First-principles data

Within GGA-PBE, a Ge-on-P substitution (GeP) in trigonal GaP [#156] (1 out of 18) is found to have a lattice parameter a of 3.891 angstrom, a lattice constant c of 6.411 angstrom, an average nearest-neighbor distance at the 4-coordinate dopant site of 2.424 angstrom and a ΔV/V (per-atom volumes) of 0.787 %. K4HfCS6 [Imm2] was studied in r2SCAN meta-GGA, where its lattice parameter a equals 8.179 angstrom, its b-axis length equals 11.37 angstrom, its lattice constant c equals 7.457 angstrom, its ρ_calc equals 2.583 g/cm3, its average nearest-neighbor distance equals 2.384 angstrom and its minimum interatomic distance equals 1.711 angstrom. Within GGA-PBEsol, monoclinic GaAl₃P₃As [#8] (with -1% equibiaxial strain parallel to (001) in the ordered crystal's frame) is found to have a lattice parameter a of 12.80 angstrom, a b-axis length of 3.861 angstrom and a lattice constant c of 6.800 angstrom. zinc-blende TiC [#216] was studied in GGA-PBEsol, where its lattice parameter a equals 4.685 angstrom. A Pb-on-Y substitution (PbY) in rhombohedral YAgF₄ [#166] (1 out of 4) was studied in GGA-PBE, where its lattice parameter a equals 3.993 angstrom, its lattice constant c equals 19.82 angstrom, its average nearest-neighbor distance at the 8-coordinate dopant site equals 2.517 angstrom and its ΔV/V (per-atom volumes) equals -0.349 %. CsCl-type LiPb was studied in r2SCAN meta-GGA, where its lattice parameter a equals 3.530 angstrom. In experiments on LiPb (Pm-3m), a = 3.529 Å (β, CsCl type, high-temperature phase). orthorhombic ordered In₀.₈Al₀.₂Sb [#44] was studied in GGA-PBEsol, where its lattice parameter a equals 4.572 angstrom, its b-axis length equals 22.80 angstrom, its lattice constant c equals 6.431 angstrom, its ρ_calc equals 5.426 g/cm3, its average nearest-neighbor distance equals 2.761 angstrom and its minimum interatomic distance equals 2.673 angstrom. Within r2SCAN meta-GGA, a nanosheet of ordered GaS₀.₅Se₀.₅ is found to have a lattice parameter a of 3.682 angstrom, an average nearest-neighbor distance of 2.399 angstrom, a separation of the outermost nuclei along the surface normal of 4.660 angstrom and an average distance from S to its 3 nearest neighbors of 2.361 angstrom. Si substituting for Al in ScAlN2 [P3m1] (16.7% Si) was studied in GGA-PBE, where its lattice parameter a equals 3.299 angstrom, its lattice constant c equals 5.321 angstrom, its average nearest-neighbor distance at the 4-coordinate dopant site equals 1.824 angstrom and its ΔV/V (per-atom volumes) equals -0.353 %. FePtNi6 [P4/mmm] was studied in GGA-PBE, where its lattice parameter a equals 3.606 angstrom and its lattice constant c equals 7.174 angstrom. Ti2SiGe [Pmmm] (under -1.2% of biaxial strain in the (100) plane (on the ordered crystal's own axes)) was studied in GGA-PBE, where its lattice parameter a equals 3.709 angstrom, its b-axis length equals 3.745 angstrom and its lattice constant c equals 4.393 angstrom. An As-on-Si substitution (AsSi) (next to 2 C) in tetragonal Si₃C [#115] (+1.2% biaxial strain in the (001) plane, 1/24 doping) was studied in GGA-PBEsol, where its lattice parameter a equals 3.454 angstrom, its lattice constant c equals 4.966 angstrom, its average nearest-neighbor distance at the 2-coordinate dopant site equals 2.108 angstrom and its ΔV/V (per-atom volumes) equals 0.098 %. Within r2SCAN meta-GGA, a vanadium-on-Ti substitution in monoclinic HfZrTi₂Si₈ [#8] (1 out of 4) is found to have a lattice parameter a of 7.164 angstrom, a b-axis length of 7.205 angstrom, a lattice constant c of 7.273 angstrom, an average nearest-neighbor distance at the 10-coordinate dopant site of 2.640 angstrom and a ΔV/V (per-atom volumes) of -1.135 %. A Sn-on-Al substitution (SnAl) (11-fold site) in trigonal Cu₂Al₃ [#164] (with 5.56% tin) was studied in GGA-PBE, where its lattice parameter a equals 4.169 angstrom, its lattice constant c equals 5.129 angstrom, its average nearest-neighbor distance at the 11-coordinate dopant site equals 2.862 angstrom and its ΔV/V (per-atom volumes) equals 2.507 %. Within GGA-PBEsol, a C-on-N substitution (CN) (site 1 of 2) in hexagonal Hf₄AlN₃ [#194] (with 16.7% carbon) is found to have a lattice parameter a of 3.179 angstrom, a lattice constant c of 24.65 angstrom, an average nearest-neighbor distance at the 6-coordinate dopant site of 2.234 angstrom and a ΔV/V (per-atom volumes) of 1.127 %. Within GGA-PBE, a Sn-on-Sb substitution (SnSb) in tetragonal In₂SbBi [#99] (with 12.5% tin) is found to have a lattice parameter a of 4.929 angstrom, a lattice constant c of 4.936 angstrom, an average nearest-neighbor distance at the 4-coordinate dopant site of 3.188 angstrom and a ΔV/V (per-atom volumes) of -0.481 %. Within GGA-PBE, tetragonal GaSb [#123] is found to have a lattice parameter a of 4.091 angstrom, a lattice constant c of 9.039 angstrom, a ρ_calc of 6.304 g/cm3, an average nearest-neighbor distance of 2.879 angstrom and a minimum interatomic distance of 2.859 angstrom. In the lab, GaSb (zincblende, F-43m) shows a density of 5.6 g/cm³ (300 K). Within GGA-PBEsol, rhombohedral Y₂CoAgBi₂ [#160] is found to have a lattice parameter a of 4.643 angstrom and a lattice constant c of 22.69 angstrom. monoclinic AlBP₂ [#12] was studied in rVV10, where its lattice parameter a equals 11.96 angstrom, its b-axis length equals 3.483 angstrom and its lattice constant c equals 6.252 angstrom. Zr substituting for Ti (next to 4 Mo, 6 Si and 2 Ti) in Ti2WMoSi4 [Pmm2] (1 in 8) was studied in GGA-PBEsol, where its lattice parameter a equals 3.064 angstrom, its b-axis length equals 8.032 angstrom, its lattice constant c equals 4.726 angstrom, its average nearest-neighbor distance at the 12-coordinate dopant site equals 2.815 angstrom and its ΔV/V (per-atom volumes) equals 1.519 %. Within GGA-PBEsol, an Er-on-Ti substitution (ErTi) in monoclinic TiSi₃O₈ [#10] (1 out of 4) is found to have a lattice parameter a of 4.309 angstrom, a b-axis length of 2.757 angstrom, a lattice constant c of 8.737 angstrom, an average nearest-neighbor distance at the 6-coordinate dopant site of 2.091 angstrom and a ΔV/V (per-atom volumes) of 2.239 %. Within GGA-PBEsol, RhPtCo3Al10 [Pm] is found to have a lattice parameter a of 4.978 angstrom, a b-axis length of 4.158 angstrom and a lattice constant c of 11.51 angstrom. TiTaNbC3 [I4mm] was studied in DFT-LDA, where its lattice parameter a equals 3.099 angstrom and its lattice constant c equals 13.13 angstrom. ZnSiTe3 [R3m] was studied in rev-vdW-DF2, where its lattice parameter a equals 4.012 angstrom, its lattice constant c equals 27.42 angstrom, its ρ_calc equals 6.207 g/cm3, its average nearest-neighbor distance equals 2.748 angstrom and its average interlayer spacing equals 9.141 angstrom.